First-principles data

## a-InGaZnO (In:Ga:Zn = 1:4:1), Ga atom (bonded to 4 O; 3.57 Å from the defect) at an O vacancy (charge +2; the missing O was bonded to 1 In, 2 Ga and 1 Zn; nearest metals Ga at 1.9 Å, Zn at 2.2 Å, In at 2.3 Å, Ga at 2.4 Å and Ga at 3.5 Å)
r2SCAN results
remark: not checked against measurements; a learned potential made the glass; includes a lasting rearrangement of the glass; without the cell's charged background, about 0.2 eV higher per unit of positive charge; with the core hole its sign may differ
initial-state Ga 1s core-level binding energy shift relative to the Ga average in the defect-free film: -0.35 eV
initial-state Ga 1s core-level shift (CLS) from the same atom's binding energy in the pristine structure: -0.01 eV